Simulation summary

optB88-vdW//rev-vdW-DF2 predicts that the transfer of one hydrogen atom from CH3CH2OH* to the surface, leaving CH2CH2OH*, on Ir(111) initially covered with 1.9 Cp rings/nm² (cell cross-section 1.61 nm^2) (remark: the same calculation in rev-vdW-DF2 missed its lab check on clean surfaces' barriers; the layer has a lower arrangement that the search missed; any barrier to entering the layer is left out) has an ETS − E(gas-phase reactant) of 0.20 eV.

r2SCAN gives the hydrogen-oxygen pair (H_i–O_i) in monoclinic HfO2 (net magnetization 1 μB (q = +2), 0 μB (q = +1), metastable geometry for q = +1) (remark: the pair isn't bound at some charges; one charge is only metastable; the host also self-traps holes; such energies were too low in their lab check) a vertical absorption energy for exciting a valence band electron to the defect at charge +2 of 1.72 eV.

r2SCAN+rVV10 predicts that the reaction SiH3(NiPr2) → SiH3* + NiPr2* (dissociative adsorption) on bare TiN(100) (1.16 nm² cell) (remark: its electronic state is in doubt) has a transition-state interatomic distance of the Si–N bond broken in the reaction of 2.70 Å and a lower bound on the imaginary frequency of the transition state of 69 cm⁻¹.

optB88-vdW//rev-vdW-DF2 gives decomposition of chemisorbed OH into hydrogen and oxygen adatoms on Rh(111) pre-covered with 9.9 oxygen atoms per nm² (cell cross-section 1.01 nm^2) (remark: not checked against measurements; the layer rearranges into a higher form than its reference, and a lower one may exist; the search may have missed a lower arrangement of the layer) a reaction energy at infinite separation of the adsorbed species of 0.61 eV.

PBEsol on HSE06 geometries predicts that the sulfur-sulfur pair (S_P–S_P) in gallium phosphide GaP (charge +1, spin 1/2, about C2v symmetry, nucleus: S with 4 Ga at 2.38 to 2.53 Å, part of the defect, 2.53 Å from the atom with the most spin, mean of 2 alike) (remark: this charge is never the stable one) has a ³³S nuclear quadrupole coupling constant of 4.56 MHz and an atomic spin population (Voronoi partitioning) of 0.087 electrons.

rev-vdW-DF2 predicts that the band of the bend of OH bonded to Ge (the higher in wavenumber of 2 such; one mode per cell) at the reacting site after the step Ge-O-H* + HfCl4 → Ge-O-HfCl3* + HCl (earlier: GeCl4 binds at O-H and loses Cl as HCl, then H2O replaces the grafted group's Cl with OH, releasing HCl (three times)) on α-cristobalite SiO2(101) with a single-silanol density of 4.9 nm⁻² (supercell cross-section 1.6 nm²) (remark: not checked against measurements; the product may have lower forms) has an out-of-plane IR intensity per cell of 9.7 km/mol.

HSE06 on r2SCAN geometries predicts that an In atom (with a share of the trapped electrons; neighbours O at 2.20, 2.26, 2.35, 2.48 and 2.64 Å; nearest metal In at 3.08 Å; 2.53 Å from the defect) at interstitial H (charge -1; as a hydroxyl; nearest metals Ga at 2.3 Å, Ga at 2.5 Å, In at 2.5 Å, Ga at 2.9 Å and In at 3.0 Å) in a-InGaO (In:Ga = 1:2) (remark: such values missed their lab check, which had only other elements; a learned potential made the glass; metals trap two of the electrons, and in HSE06 such forms are almost never as stable as charge +1; includes a lasting rearrangement of the glass) has a C_Q(¹¹⁵In) of -345 MHz and an EFG asymmetry parameter η of 0.52.

RPBE on r2SCAN geometries predicts that Cr substituting for Ru at the (111) coherent twin boundary in Ru [Fm-3m] (remark: not checked against measurements; the reference site may not be converged; this method finds another magnetic state) has a segregation energy at the site closest to the fault plane (negative = bound) of -0.142 eV and a segregation energy on the site near the fault that is lowest in r2SCAN but not in this method, negative if bound of -0.021 eV.

r2SCAN on HSE06 geometries predicts that the sulfur-vacancy pair (S_O–Vac_Ga) in monoclinic Ga2O3 (charge 0, spin 1/2, on the Ga site with 4 O at a mean 1.84 Å and the O site with 3 Ga at a mean 1.87 Å, about C1 symmetry, nucleus: S with 1 O at 1.60 Å and 1 Ga at 2.30 Å, part of the defect and with the most spin) (remark: a lower, rearranged state exists) has an atomic spin population (Voronoi partitioning) of 0.533 electrons.

r2SCAN+rVV10//rev-vdW-DF2 predicts that the reaction ScCp2Cl* → ScCpCl* + (Cp)* on Al/Sc-terminated Al3Sc(111) precovered with 3.4 CH3CH(CH2)CH3 per nm² (cell cross-section 2.03 nm^2) (remark: the same calculation in rev-vdW-DF2 missed its lab check on clean surfaces' barriers; DFT didn't follow the whole path) has an activation energy (Ea) relative to the adsorbed reactant state of 2.59 eV and an ETS − E(gas-phase reactant) of 2.01 eV.

DD-r2SCAN predicts that the zinc-hydrogen pair (Zn_Al–H_i) in α-Al2O3 (global-minimum configuration found for each charge state) (remark: not checked against measurements) has a (+2/+1) defect level above the top of the valence band of 1.43 eV, a rate of change with pressure of ET − EV for the (+2/+1) level of -14 meV/GPa and a rate of change with pressure of EC − ET for the (+2/+1) level of 64 meV/GPa.

r2SCAN on r2SCAN+rVV10 geometries gives a C atom (in C2H6N; bonded to 3 H and N; one of 4 alike) of the adsorbed product of the step Ti(NMe2)3* → Ti(NMe2)2* + NMe2* (earlier: Ti(NMe2)4 dissociates at its bond to NMe2) on bare Mo(110) slab (adsorbed at an areal density of 0.89/nm²) (remark: the product may have lower forms) a Bader charge on C in the ground state of 0.37 e, a final-state partial charge on C from Bader analysis, including the charge of the core hole of -0.79 e, an adsorbate's uptake of Bader electrons in response to core ionisation (overstates the charge transfer) of 0.63 and a max–min spread in initial-state C 1s chemical shifts among like atoms of 0.57 eV.

optB88-vdW//rev-vdW-DF2 gives the reaction Zr(Cp)* → Zr* + (Cp)* on Al-terminated D023-ZrAl3(110) (remark: the same calculation in rev-vdW-DF2 missed its lab check) an activation energy (Ea) relative to the adsorbed reactant state of 2.50 eV.